Calculations on a free-standing (101) film of 6 cation layers cut from tetragonal (P42/nmc) ZrO2 (indexed on a 3.6 × 3.6 × 5.2 Å cell, bare, doped with 2 In for Zr and 1 O vacancy per 45 Å² cell, dopants in the second cation layer) with PBEsol on r2SCAN+rVV10 geometries (remark: the same calculation in r2SCAN+rVV10 missed its lab check; the doped film is only metastable with the dopants in the middle; includes a rearrangement of a face with the dopants in the middle) yield a segregation energy from the film's middle (negative if favorable) of -0.401 eV per In.